Calculations on triclinic (NH₄)₂Cu₂P₆O₁₈·8H₂O in P1̄ with r2SCAN+rVV10 yield an elastic constant (C45) of 1.8 GPa, an elastic constant (C46) of -0.4 GPa and an elastic constant (C56) of -0.5 GPa. With DFT-r2SCAN, we obtain for cubic AuPd₆Te in Fm3̄m an elastic constant (C11) of 183 GPa, an elastic constant (C12) of 152 GPa and an elastic constant (C44) of 54.4 GPa. Calculations on monoclinic MnS₄Zr in P2/m with r2SCAN+rVV10 yield an elastic constant (C46) of -4.1 GPa. With DFT-r2SCAN, we obtain for cubic BiGa₃ in Pm3̄m (remark: elastically unstable) an elastic constant (C11) of 44.2 GPa, an elastic constant (C12) of 48.5 GPa and an elastic constant (C44) of 5.3 GPa. With DFT-r2SCAN, we obtain for monoclinic Mg₅Ru in C2/m an elastic constant (C11) of 82.9 GPa, an elastic constant (C12) of 46.1 GPa, an elastic constant (C13) of 23.0 GPa, an elastic constant (C22) of 101 GPa, an elastic constant (C23) of 45.9 GPa and an elastic constant (C33) of 78.4 GPa. With r2SCAN+U, we obtain for monoclinic Co₂NiO₄Si in Cm an elastic constant (C46) of -21.6 GPa. With DFT-r2SCAN, we obtain for monoclinic CoNi₃Pt in P2₁/m an elastic constant (C11) of 312 GPa, an elastic constant (C12) of 166 GPa, an elastic constant (C13) of 175 GPa, an elastic constant (C22) of 324 GPa, an elastic constant (C23) of 165 GPa and an elastic constant (C33) of 341 GPa. With DFT-r2SCAN, we obtain for Sr2Mn2P2N in C2/m an elastic constant (C44) of 42.1 GPa, an elastic constant (C55) of 47.5 GPa, an elastic constant (C66) of 44.7 GPa, an elastic constant (C15) of -3.3 GPa, an elastic constant (C25) of 13.9 GPa and an elastic constant (C35) of -8.3 GPa. With DFT-r2SCAN, we obtain for rhombohedral CaLa₂NbO₆ in R3̄ an elastic constant (C15) of -14.4 GPa. With DFT-r2SCAN, we obtain for monoclinic Nb₄Ta₂Ti₅ in C2/m an elastic constant (C46) of 1.4 GPa. With DFT-r2SCAN, we obtain for Mg4Bi in I4/m an elastic constant (C11) of 66.9 GPa, an elastic constant (C12) of 32.6 GPa, an elastic constant (C13) of 29.5 GPa, an elastic constant (C33) of 60.5 GPa, an elastic constant (C44) of 24.3 GPa and an elastic constant (C66) of 14.4 GPa. Calculations on orthorhombic Ba₂IrO₅ in Pnma with DFT-r2SCAN yield an elastic constant (C11) of 135 GPa, an elastic constant (C12) of 52.3 GPa, an elastic constant (C13) of 53.1 GPa, an elastic constant (C22) of 187 GPa, an elastic constant (C23) of 64.6 GPa and an elastic constant (C33) of 156 GPa. Calculations on monoclinic CN₂S₃Y₆ in C2/m with DFT-r2SCAN yield an elastic constant (C11) of 226 GPa, an elastic constant (C12) of 67.6 GPa, an elastic constant (C13) of 71.0 GPa, an elastic constant (C22) of 227 GPa, an elastic constant (C23) of 71.6 GPa and an elastic constant (C33) of 216 GPa. With DFT-r2SCAN, we obtain for orthorhombic Co₅Sc₆ in Immm an elastic constant (C11) of 171 GPa, an elastic constant (C12) of 35.1 GPa, an elastic constant (C13) of 58.7 GPa, an elastic constant (C22) of 196 GPa, an elastic constant (C23) of 33.2 GPa and an elastic constant (C33) of 169 GPa. With DFT-r2SCAN, we obtain for Sr2MgAg4Zn3 in P-4m2 an elastic constant (C11) of 68.2 GPa, an elastic constant (C12) of 37.0 GPa, an elastic constant (C13) of 51.3 GPa, an elastic constant (C33) of 70.5 GPa, an elastic constant (C44) of 20.7 GPa and an elastic constant (C66) of 15.0 GPa. Calculations on monoclinic C₄H₁₀CdCl₄F₆N₂ in C2/c with r2SCAN+rVV10 yield an elastic constant (C11) of 20.8 GPa, an elastic constant (C12) of 12.9 GPa, an elastic constant (C13) of 12.8 GPa, an elastic constant (C22) of 27.0 GPa, an elastic constant (C23) of 12.3 GPa and an elastic constant (C33) of 30.2 GPa.